Within vdW-DF3-opt1, As$_{2}$B$_{3}$InN$_{2}$ in P$\bar{6}$m2 is found to have a volume of 17.2 Å³ per atom.
Within HSE06, LiOPTi in Pmma is found to have a theoretical band gap of 0.00 eV.
Within SCAN, Au$_{2}$Cs$_{3}$I in P4/mmm (remark: doubtful: it includes the strain energy of another functional's geometry) is found to have a formation energy of -0.92 eV per atom.
Within r²SCAN, Ru2CoNi2Al3 in R3m is found to have a theoretical band gap of 0.00 eV.
CdCl$_{6}$Pb in R$\bar{3}$ was studied in DD-r²SCANH, where its theoretical smallest direct gap equals 2.781 eV.
CGaMo$_{2}$ in P$\bar{6}$m2 (under +2.25% shear between [1$\bar{1}$00] and [11$\bar{2}$0]) was studied in PBEsol (remark: doubtful: the average over energy may be far from the value at the Fermi level itself, and can even change the other way), where its density of states within about 0.2 eV of the Fermi level equals 0.559 states/eV per atom.
Mn2Mg5Ga in Pbam was studied in r²SCAN+rVV10, where its volume equals 18.7 Å³ per atom.
Ga$_{3}$SSe$_{2}$ in P3m1 was studied in DD-RSH-CAM, where its theoretical band gap equals 2.21 eV.
Within LDA, Au$_{4}$MnPd$_{3}$ in Immm is found to have a net magnetic moment of 0.56 μB per atom.
GaB2NSb2 in P3m1 was studied in SevenNet-0 (machine-learned potential), where its shear modulus (Hill average) equals 21.73 GPa, its Young's modulus (Hill average) equals 59.34 GPa, its elastic constant C11 equals 104.3 GPa, its elastic constant C12 equals 61.76 GPa, its elastic constant C13 equals 49.35 GPa and its elastic constant C33 equals 132.4 GPa.
Y3TiCo8 in R3m was studied in PBEsol (remark: doubtful: the average over energy may be far from the value at the Fermi level itself, and can even change the other way), where its density of states within about 0.4 eV of the Fermi level equals 1.277 states/eV per atom.
AlLa$_{2}$Pd$_{4}$Pt$_{2}$ in C2/m (uniaxially strained by +3.6% along [001]) was studied in PBEsol, where its volume equals 18.7 Å³ per atom.
Au$_{2}$GdPb in Fm$\bar{3}$m was studied in PBEsol, where its elastic constant C12 equals 86.82 GPa, its elastic constant C44 equals 39.93 GPa, its largest spin moment on one atom equals 6.940 μB and its Poisson's ratio (Hill average) equals 0.396.
Within PBEsol, BaCa$_{3}$S$_{4}$ in Cmmm (Cmmm configuration) is found to have a volume of 24.9 Å³ per atom.
PtAg3Cu4 in Pmm2 was studied in LDA, where its density of states within about 0.2 eV of the Fermi level equals 0.247 states/eV per atom.
AgAlCuSc in F$\bar{4}$3m was studied in LDA, where its formation energy equals -0.40 eV per atom.